We ran PBEsol + non-self-consistent spin-orbit coupling on rescaled r²SCAN geometries on a free-standing 0.4 nm thick (001) film of Mo₂N in No. 141 (6 atomic layers, 300 K, current along the more conductive in-plane <100> axis) (remark: not checked against measurements) and found that its ballistic conductance per width is 5.10 G₀/nm, its ballistic conductance per cross-sectional area is 1.00 ×10¹⁵ S/m², its ratio to the bulk's ballistic conductance per area is 1.07 and its ratio to the bulk's conductivity (at the same constant relaxation time) is 1.46.

When F₂ on fluorinated m-ZrO₂(1̄11), surface F density 18.0 × 10¹⁴ cm⁻² (coverage 0.75 per nm², reacted: split into 2 × F (on Zr), 1 F-F bond opened) is calculated with HSE06-D3//r²SCAN+rVV10 (remark: not checked against measurements; the surface is metastable, as it has a lower form; other products may be lower), the reactive adsorption energy from the gas (negative if exothermic) is -2.27 eV.

When polar orthorhombic (Pca21) Hf0.5Zr0.5O2 with Y on 6.25% of the cation sites and compensating vacancies on 1.56% of the O sites ((111) film at +2% biaxial strain, one quasi-random Hf15Zr15Y2O63 cell) is calculated with r²SCAN+rVV10, the volume per cation site is 34.61 Å³, the mean polar displacement of the anions from their fluorite sites is 0.248 Å and the mean in-plane stress (positive if tensile) is 6.3 GPa.

When bis(cyclopentadienyl)ruthenium adsorbed on amorphous HfO₂ with 6.7×10¹⁴ OH/cm² (simulation cell cross-section 1.19 nm²) is calculated with transition-state theory on HSE06-D3(BJ)//r²SCAN+rVV10 (remark: not checked against measurements; one patch of a glass that a learned potential made), the Arrhenius activation energy of molecular desorption (250 °C) is 1.13 eV, the log10 of the rate constant of molecular desorption in s⁻¹ (150 °C) is 2.8, the log10 of the rate constant of molecular desorption in s⁻¹ (250 °C) is 5.4, the log10 of the rate constant of molecular desorption in s⁻¹ (350 °C) is 7.1 and the log10 of the rate constant of molecular desorption in s⁻¹ (450 °C) is 8.3.

We ran PBEsol on the band of the bend of OH bonded to Si (mixed with the Si-O stretch of OH bonded to Si; one mode per cell) at the reacting site after the step O-H* + SiHCl3 → O-SiHCl2* + HCl on a-SiO₂ surface at a coverage of 4.1 OH/nm² (supercell cross-section 1.5 nm²) (remark: not checked against measurements; one small patch, and a learned potential made the glass; the product may have lower forms; rough, from few k-points) and found that its infrared intensity (per cell, summed over both in-plane directions) is 380 km/mol.

We ran r2SCAN on an O atom (bonded to 3 In and 1 Ga; 3.12 Å from the defect) at an O vacancy (charge 0; the missing O was bonded to 1 In, 1 Ga and 1 Zn; nearest metals In at 1.6 Å, Ga at 1.7 Å, Zn at 1.8 Å, In at 3.7 Å and Zn at 4.0 Å) in amorphous InGaZnO4 of low density (4.75 g/cm³) (remark: not checked against measurements; a learned potential made the glass; with the core hole its sign may differ) and found that its initial-state O 1s binding-energy shift (relative to its element's mean in the defect-free film) is -0.46 eV and its initial-state O 1s binding-energy shift (relative to the same atom without the defect) is -0.16 eV.

We ran HSE06-D3(BJ)//r²SCAN+rVV10 on the reaction Si (adatom) + Al (top layer) → Si (top layer) + Al (adatom) (an adatom's exchange into the top layer) on clean AlN(10-10) (1.23 nm² cell) (remark: not checked against measurements) and found that its activation barrier is 1.64 eV and its reverse barrier is 1.52 eV.

When aniline adsorbed on Si(100)-(2×1), with one NH2 and one H on each dimer, and every NH2 on the same side of the row (not dissociated, surface concentration 0.85E14 cm-2) is calculated with ωB97M-V//r²SCAN+rVV10 (remark: not checked against measurements), the adsorption energy (negative if bound) is -0.68 eV.